## KMgF3(110) deposited on ThO2(110)
r²SCAN+rVV10 results
work of separation: 0.932 J m⁻²
minimum interfacial distance: 2.44 angstrom
interface dipole: 1.62 eV

## Al(110) deposited on ZnSe(110)
r²SCAN+rVV10 results
remark: this method failed a lab check: work of separation
work of separation: 0.755 J m⁻²